PBEsol, for the best-conducting or the mean polarisation run on Nd6Zn5 (space group I4/mmm), wavelength: 633, thickness: 10 (remark: above a zero of ε1 at 1.24 eV that is too damped to count) finished: energy of the lowest-lying plasmon mode for the most conducting or the mean polarization = 12.06 eV
r2SCAN, for the best-conducting or the mean polarisation run on Hf6C5N (space group C2/m) (remark: above a zero of ε1 at 1.03 eV that is too damped to count) finished: energy of the lowest-lying plasmon mode for the most conducting or the mean polarization = 16.77 eV
r2SCAN, for the best-conducting or the mean polarisation run on TiAl3-type TaGa3 (remark: above a zero of ε1 at 0.43 eV that is too damped to count) finished: energy of the lowest-lying plasmon mode for the most conducting or the mean polarization = 16.04 eV
r2SCAN+rVV10, for the best-conducting or the mean polarisation run on antimony (space group Im-3m) finished: energy of the lowest-lying plasmon mode for the most conducting or the mean polarization = 16.00 eV
r2SCAN, for the best-conducting or the mean polarisation run on ScFeAl (space group Cmcm) (remark: above a zero of ε1 at 5.93 eV that is too damped to count) finished: energy of the lowest-lying plasmon mode for the most conducting or the mean polarization = 15.78 eV
r2SCAN+rVV10, for the best-conducting or the mean polarisation run on Sc4Sb3Te (space group Cmmm) (remark: above a zero of ε1 at 0.80 eV that is too damped to count) finished: energy of the lowest-lying plasmon mode for the most conducting or the mean polarization = 15.99 eV
r2SCAN+rVV10, for the best-conducting or the mean polarisation run on CuGa2Te4 (space group I-42m) (remark: above a zero of ε1 at 1.28 eV that is too damped to count) finished: energy of the lowest-lying plasmon mode for the most conducting or the mean polarization = 15.90 eV
PBEsol, for the best-conducting or the mean polarisation run on Al3Se4 (space group P-43m), wavelength: 633, thickness: 10 finished: energy of the lowest-lying plasmon mode for the most conducting or the mean polarization = 1.70 eV
r2SCAN, for the best-conducting or the mean polarisation run on Sc3RuC4 (space group Immm) (remark: above a zero of ε1 at 0.75 eV that is too damped to count) finished: energy of the lowest-lying plasmon mode for the most conducting or the mean polarization = 10.84 eV
r2SCAN, for the best-conducting or the mean polarisation run on Sc4CP2 (space group Pbam) (remark: above a zero of ε1 at 0.67 eV that is too damped to count) finished: energy of the lowest-lying plasmon mode for the most conducting or the mean polarization = 17.22 eV
r2SCAN, for the best-conducting or the mean polarisation run on Pt5B2 (space group C2/c) (remark: above a zero of ε1 at 1.35 eV that is too damped to count) finished: energy of the lowest-lying plasmon mode for the most conducting or the mean polarization = 23.24 eV
r2SCAN, for the best-conducting or the mean polarisation run on FeCo2 (space group I4/mmm) (remark: above a zero of ε1 at 2.21 eV that is too damped to count) finished: energy of the lowest-lying plasmon mode for the most conducting or the mean polarization = 8.75 eV